Compound, Case, Theory, Remark, "Shortest interfacial N-Hf bond, adsorbate N to substrate Hf [Å]", "Largest Sn-N bond length change, adsorbed minus free molecule [Å]", "Largest C-N bond length change, adsorbed minus free molecule [Å]", "Largest C-H bond length change, adsorbed minus free molecule [Å]"
Sn(NMe2)4 adsorbed on amorphous HfO2 with 6.7 F per nm², "intact molecule, surface coverage 0.84 nm^-2", r2SCAN+rVV10, "one small patch, and a learned potential made the glass; the surface is metastable, as it has a lower form", 2.46, 0.098, 0.040, -0.014